Computed values

CF3/H(1 ML, fcc)/Ru(0001), undissociated, 0.99 molecules/nm² / rev-vdW-DF2 (remark: not checked against measurements; at best metastable, as a reacted form is lower in r2SCAN+rVV10) / binding energy to the surface (negative if bound) -1.43 eV
gas-phase reaction Ag(OH) → Ag + OH / a collision-limit estimate on ωB97M(2)//PBE0-D3(BJ) (remark: not checked against measurements) / upper bound on log10(k∞/s⁻¹) at 200 °C -10.9 / upper bound on log10(k∞/s⁻¹) at 300 °C -6.4 / upper bound on log10(k∞/s⁻¹) at 400 °C -3.1
short-circuited Ir/o-Hf0.5Zr0.5O2/Ir heterostructure (polar Pca2_1 phase, all layers (001)-oriented), monodomain ordered-alloy ferroelectric 8 cation layers thick, fcc Ir constrained to its in-plane lattice, abrupt interfaces, polarization with respect to Fm-3m fluorite / r2SCAN+rVV10 (remark: not checked against measurements) / average out-of-plane polar cation–anion displacement in the bulk 0.29 Å
a-InZnO (In:Zn = 1:3), Zn atom (bonded to 3 O and 1 H; to 4 O without the defect; 1.76 Å from the defect) at interstitial H (charge -1; as H on metal; nearest metals Zn at 1.7 Å, Zn at 1.8 Å, In at 2.7 Å, Zn at 2.7 Å and Zn at 2.9 Å) / r²SCAN (remark: such values missed their lab check; a learned potential made the glass; usually not the lowest form at this charge) / ⁶⁷Zn NQCC (C_Q) 19.0 MHz / quadrupolar asymmetry parameter η_Q 0.59
InGaZnO4 (amorphous), O atom (bonded to 3 In and 1 Ga; 2.58 Å from the defect) at an O vacancy (charge +2; the missing O was bonded to 3 In and 1 Zn; nearest metals In at 2.2 Å, Zn at 2.3 Å, In at 2.4 Å, In at 2.6 Å and Ga at 3.1 Å) / r²SCAN (remark: not checked against measurements; a learned potential made the glass; without the cell's charged background, about 0.2 eV higher per unit of positive charge; with the core hole its sign may differ) / initial-state O 1s core-level shift (CLS) from the mean O binding energy in the defect-free film 0.68 eV / initial-state oxygen 1s core-electron binding energy minus that of the same atom without the defect 0.48 eV
monoclinic hafnium oxide, molybdenum-for-hafnium substitution (MoHf), total spin moment of 2 μB in the -2 charge state and 1 μB in the -3 charge state / r²SCAN (remark: one charge is never the lowest (negative U); one charge would lose its carrier to a band; the host also self-traps holes; such energies were too low in their lab check) / E_em^vert (h⁺ capture, initial q = -3) 3.51 eV
a-GaZnO (Ga:Zn = 1:2), Zn atom (with a share of the trapped electrons; neighbours O at 2.05, 2.14 and 2.14 Å; nearest metal Ga at 2.46 Å; 2.31 Å from the defect) at interstitial H (charge -1; as a hydroxyl; nearest metals Ga at 2.3 Å, Zn at 2.3 Å, Zn at 2.4 Å, Zn at 2.6 Å and Zn at 2.7 Å) / HSE06 ΔSCF on r2SCAN geometries (remark: not checked against measurements; a learned potential made the glass; metals trap two of the electrons, and in HSE06 such forms are almost never as stable as charge +1; includes a lasting rearrangement of the glass; without the cell's charged background, about 0.2 eV higher per unit of positive charge) / ΔBE(Zn 2p) relative to the Zn mean in the defect-free film -0.25 eV
I in place of one Sc atom 4.9 Å below the Al/Sc-terminated Al3Sc(111) surface / r2SCAN+rVV10 on rescaled rev-vdW-DF2 geometries (remark: the same calculation in rev-vdW-DF2 missed its lab check on pure metals) / reaction energy for substituting I for Sc, consuming HI(g) and yielding ½ H2(g) and Sc(s) 5.86 eV
perovskite BaTiO3 with 2 substitutional La_Ba and 1 V_Ba in 8 formula units, space group Cm, lowest-energy configuration sampled, fully relaxed at zero pressure / r2SCAN+rVV10 (remark: not checked against measurements) / mean lanthanum–ligand distance 2.698 Å / smallest nearest-neighbor distance around La 2.570 Å / La effective coordination number 11.7 / largest La displacement magnitude u_max from ideal positions 0.11 Å / mean barium–ligand distance 2.805 Å / smallest nearest-neighbor distance around Ba 2.717 Å
amorphous phase of SiO2, one triplet O2 molecule, diffusion bottleneck in a single cell, Si8O8 ring, centred 2.06 Å from the closest atom of the pristine glass, closest O···O contact 2.56 Å / transition-state theory on r2SCAN+rVV10 (remark: not checked against measurements; a learned potential made the glass; the search can miss sites where the gas takes an electron or reacts; uncertain by an order of magnitude or more) / log10 P at 25 °C for that cell (dilute-gas permeability P in mol/(m·s·Pa)) -26.5 / log10 P at 200 °C for that cell (dilute-gas permeability P in mol/(m·s·Pa)) -22.4 / log10 P at 400 °C for that cell (dilute-gas permeability P in mol/(m·s·Pa)) -20.2 / log10 P at 900 °C for that cell (dilute-gas permeability P in mol/(m·s·Pa)) -17.9
amorphous In-Ga-Zn-O (In:Ga:Zn = 2:1:1), O atom (bonded to 1 In and 3 Zn; 3.11 Å from the defect) at interstitial H (charge +1; as a hydroxyl; nearest metals Ga at 2.5 Å, Zn at 2.6 Å, In at 2.7 Å, Zn at 2.8 Å and In at 3.0 Å) / LAK on r2SCAN geometries (remark: such values missed their lab check; a learned potential made the glass; includes a lasting rearrangement of the glass) / ¹⁷O quadrupolar coupling constant C_Q -1.92 MHz
gaseous Pd(allyl)(OH), name: (allyl)(hydroxo)palladium / binary-encounter-Bethe (BEB) theory on Hartree-Fock orbitals with an ωB97M-V threshold (remark: not checked against measurements; Hartree-Fock's electronic state may differ from DFT's) / Maxwellian-averaged ionization rate coefficient at an electron temperature of 2 eV 3.9e-16 m³/s / Maxwellian-averaged ionization rate coefficient at an electron temperature of 3 eV 2.8e-15 m³/s / Maxwellian-averaged ionization rate coefficient at an electron temperature of 5 eV 1.8e-14 m³/s / Maxwellian-averaged ionization rate coefficient at an electron temperature of 10 eV 9.1e-14 m³/s